{"formula": "Re_4 cluster on hydroxylated α-Al2O3(0001) with 15.3 bridging OH groups per nm²", "case": "lowest form found, unreacted with the surface", "xc": "rev-vdW-DF2", "remark": "the same calculation in r2SCAN+rVV10 missed its lab check", "cluster binding energy per atom vs. separated adatoms on the surface (positive = bound) [eV]": 3.47, "E_f/atom, referenced to the bulk metal [eV]": 4.01, "average energy per atom needed to remove all atoms of the cluster from the surface to vacuum as free atoms [eV]": 4.07, "dissociation energy into adsorbed 2-atom and 2-atom clusters [eV]": 5.20}
{"formula": "bare m-HfO2(-111) surface", "case": "C atom (in CH3S; bonded to 3 H and S) of reacted MeSH (split into CH3S (on Hf) and H (on O)), coverage 0.76 per nm²", "xc": "r2SCAN ΔSCF on r2SCAN+rVV10 geometries", "remark": "not checked against measurements; other products may be lower", "core-level C 1s binding-energy shift (relative to C bonded to 3 H and S in gaseous MeSH) [eV]": -1.45, "initial-state part of the C 1s shift (relative to C bonded to 3 H and S in gaseous MeSH) [eV]": 0.22, "final-state (screening) part of the C 1s shift (relative to C bonded to 3 H and S in gaseous MeSH) [eV]": -1.67}
{"formula": "AlN(0001), with three F for every four top Al atoms", "case": "surface F atom (bonded to 2 Al; 0.5 Å below the adsorbate-free surface's top heavy atom) beside reacted CF2 (split into C (on Al and N) and 2 × F (on Al)), coverage 1.00 per nm²", "xc": "r2SCAN on r2SCAN+rVV10 geometries", "remark": "the slab has an unscreened polarization field; other products may be lower", "initial-state Bader charge of F (no core hole) [e]": -0.89, "QTAIM charge of F in the presence of the core hole, including the hole's charge [e]": -0.07}
{"formula": "sphalerite-structure AlN:Fe (8.33 at.% of cations)", "case": "stress-free, one quasi-random Al44Fe4N48 cell", "xc": "r2SCAN", "remark": "not checked against measurements", "unit-cell parameter a [angstrom]": 4.385}
{"formula": "3C-SiC", "sg": "F-43m", "case": "W(Si) defect, 3C polytype, charge 0, spin 1, about Td symmetry, nucleus: W with 4 C at 2.03 Å, part of the defect and with the most spin", "xc": "DD-PBE0 on HSE06 geometries", "remark": "transition-metal guests' couplings missed their lab check; much of the isotropic part may be the PAW potential's error; the PAW potential made test molecules' isotropic parts too large; the orbital term is left out, and may be large; the isotropic part lacks core polarization", "¹⁸³W isotropic hyperfine coupling constant [MHz]": -98.0}
{"formula": "hexagonal Co", "sg": "P63/mmc", "case": "cleavage along the (10-11) plane, cut between atomic planes 1.56 Å apart", "xc": "PBEsol", "surface broken bond density Db [per nm²]": 63.3, "longitudinal elastic constant normal to the plane [GPa]": 399}
{"formula": "a-InGaZnO (In:Ga:Zn = 2:3:1)", "case": "In atom (bonded to 5 O; 3.94 Å from the defect) at an O vacancy holding two H (charge +2; as one H on metal and a hydroxyl; the missing O was bonded to 1 In and 2 Ga; nearest metals Ga at 1.9 Å, In at 2.1 Å, Ga at 2.5 Å, In at 3.1 Å and Ga at 3.5 Å)", "xc": "r2SCAN", "remark": "not checked against measurements; a learned potential made the glass; without the cell's charged background, about 0.2 eV higher per unit of positive charge; with the core hole its sign may differ", "initial-state In 1s core-level shift (CLS) from the mean In binding energy in the defect-free film [eV]": -0.24, "change in the atom's initial-state In 1s binding energy on introducing the defect [eV]": 0.04}
{"formula": "monoclinic ZrO2", "case": "nearest-neighbor Ge(Zr)–V(O) pair, charge +1, spin 1/2, on the O site with 3 Zr at a mean 2.09 Å, about C1 symmetry, nucleus: Ge with 4 O at 1.82 to 2.09 Å, part of the defect and with the most spin", "xc": "HSE06", "remark": "this charge is never the stable one; the isotropic part lacks core polarization", "isotropic hyperfine coupling A_iso of the ⁷³Ge nucleus [MHz]": -891, "⁷³Ge anisotropic hf coupling A_aniso (A∥ = A_iso + 2A_aniso) [MHz]": -14.2}
{"formula": "a-InGaZnO (In:Ga:Zn = 3:1:1)", "case": "O atom (neighbours Zn at 2.02 Å (which has 5 O), In at 2.18 Å (6 O), In at 2.25 Å (6 O), In at 2.25 Å (6 O)), defect-free, quenched sample 7", "xc": "HSE06 ΔSCF on r2SCAN geometries", "remark": "not checked against measurements; a learned potential made the glass", "oxygen 1s core-level binding energy minus its mean value in the film without defects [eV]": -0.30}
{"formula": "alpha-GeSe", "case": "I(Se) defect, in the growth that favours it most, with chemical potentials relative to the elements of -1.06 eV for I and -0.45 eV for Se", "xc": "r2SCAN+rVV10 with HSE06 band edges", "remark": "not checked against measurements", "energy of formation for net charge +1 with the electron chemical potential at the VBM [eV]": 0.86, "formation energy ΔEf with the Fermi level at the center of the bandgap [eV]": 1.53}
{"formula": "substitutional P on Ru sites at the RuAl(110)/TiN(111) interface (Ti-terminated TiN)", "case": "substituting on the most compressed Ru site, one solute atom per 1.64 nm², matched at 13:21 surface cells, rotated by 11.3°, TiN strained by 1.7% and -1.2%", "xc": "r2SCAN", "remark": "not checked against measurements; an idealized interface, with no sites tried inside the TiN; a lower, rearranged form isn't counted", "E_seg vs. substitutional solute in bulk RuAl (E_seg < 0: segregation favored) [eV]": -0.21}
{"formula": "nonpolar orthorhombic HfO2 (space group Pbcn) containing uncompensated V_O on 1.56% of the O sites", "case": "clamped to the polar phase's (001) plane at 0% biaxial strain, in its own lowest orientation, Hf32O63 cell", "xc": "r2SCAN+rVV10", "average volume per cation [Å3]": 36.73, "σin-plane, mean (+ tensile, − compressive) [GPa]": 4.8}
{"formula": "the aqueous cleavage of the In-P bond of InCl2(H2O)-PH2 (a cluster model of InP) by water", "case": "3 further explicit waters, in pure water, hydrolysis", "xc": "r2SCAN-D4/SMD//B3LYP-D4", "remark": "this method missed its lab check; includes the metal's uptake of water; the metal may hold too few waters", "G_rel of the product complex (25 °C, reference: infinitely separated reactants) [kJ mol⁻¹]": 23.4}
{"formula": "a-InGaZnO (In:Ga:Zn = 10:1:1)", "case": "O atom (neighbours Ga at 1.82 Å (which has 4 O), In at 2.08 Å (4 O), In at 2.17 Å (5 O); 2.42 Å from the defect) at an O vacancy (charge +2; the missing O was bonded to 3 In and 1 Ga; nearest metals Ga at 2.2 Å, In at 2.3 Å, In at 2.8 Å and Ga at 3.9 Å)", "xc": "r2SCAN", "remark": "not checked against measurements; a learned potential made the glass; includes a lasting rearrangement of the glass; without the cell's charged background, about 0.2 eV higher per unit of positive charge; with the core hole its sign may differ", "initial-state O 1s core-level shift (CLS) from the mean O binding energy in the defect-free film [eV]": 0.42, "change in the atom's initial-state O 1s binding energy on introducing the defect [eV]": 0.60}
{"formula": "electron-impact fragmentation of GaCl2(NiPr2) gas into the cation GaCl(NiPr2)⁺ and the atomic anion Cl⁻", "xc": "PBE0-D3(BJ)//ωB97X-D3(BJ)", "remark": "not checked against measurements", "thermodynamic energy threshold E_thr at 0 K [eV]": 7.24}
{"formula": "θ-TaN", "sg": "P-6m2", "case": "Ag migration by the vacancy mechanism, path: the lowest for long-range travel within one plane, on Ta's site, paired with a vacancy of Ta", "xc": "RPBE", "remark": "not checked against measurements", "migration barrier [eV]": 2.96, "migration volume (positive if pressure raises the barrier) [Å3]": 0.5, "slope of migration energy vs. tensile biaxial strain in the (001) plane [meV/%]": -60, "min. dE_m/dε over orientations (uniaxial stress ∥ [100], tensile ε > 0) [meV/%]": -73, "maximum strain derivative of the migration barrier over orientations, uniaxial stress along [100] (tensile strain positive) [meV/%]": 73}